Simulation summary

Task: estimate the HSE result for a defect pair of silicon on the carbon site and oxygen at an interstitial site in 4H-silicon carbide (polytype: 4H, site: C (k), charge: +1, electron spin: 1/2, defect point group: ~C1) (remark: this charge is never the stable one).
Answer: total carbon spin population 0.27 electrons, total oxygen spin population 0.08 electrons and total silicon spin population 0.65 electrons